First-principles data

According to r2SCAN, a neutral O vacancy in Pb3GeO5 [P21] has a change of the net moment by a vacancy of 0.00 μB.
At the r2SCAN level, the neutral Si vacancy (V(Si)) in Ho3Ge4Si [P-62c] (remark: 4f moments left out) shows a change of the net moment by a vacancy of 0.00 μB.
At the HSE06 level, a neutral S vacancy in Rb2Pt3S4 [Fmmm] shows a change of the net moment by a vacancy of 0.00 μB.
According to r2SCAN, the neutral Cu vacancy (V(Cu)) in CuAu II has a change of the net moment by a vacancy of 0.00 μB.
According to r2SCAN, the neutral N vacancy (V(N)) in MgZrN2 [R-3m] has a change of the net moment by a vacancy of 0.00 μB.
At the r2SCAN+rVV10 level, the neutral Pd vacancy (V(Pd)) in BaPd2S4 [P21/m] shows a change of the net moment by a vacancy of 0.00 μB.
According to r2SCAN, the neutral N vacancy (V(N)) in BaBe2N2 [I4/mcm] has a change of the net moment by a vacancy of 0.00 μB.
According to r2SCAN, a neutral Ta vacancy in MnTaO4 [P-1] has a change of the net moment by a vacancy of 3 μB.
According to r2SCAN, the neutral Al vacancy (V(Al)) in ordered Ga0.5Al1.5O3 [P-1] has a change of the net moment by a vacancy of 3 μB.
At the r2SCAN+U level, the neutral O vacancy (Vac(O)) in LiTiVO4 [P43] shows a change of the net moment by a vacancy of 2 μB.
According to r2SCAN, the neutral O vacancy (V(O)) in delafossite CuAlO2 [R-3m] has a change of the net moment by a vacancy of 0.00 μB.
According to r2SCAN, the neutral Ir vacancy (V(Ir)) in NiIr3 [I4/mmm] has a change of the net moment by a vacancy of -0.73 μB.
According to r2SCAN+rVV10, the neutral S vacancy (V(S)) in Cu2GeTe2S [Cc] has a change of the net moment by a vacancy of 0.00 μB.
According to r2SCAN, the neutral K vacancy (V(K)) in KAuO [I4/mmm] has a change of the net moment by a vacancy of 0.99 μB.
At the r2SCAN level, a neutral Cu vacancy in Cu2GeTeS2 [Imm2] shows a change of the net moment by a vacancy of 0.00 μB.
According to r2SCAN, the neutral Hf vacancy (V(Hf)) in MgHf3Pt2 [Fd-3m] has a change of the net moment by a vacancy of 0.00 μB.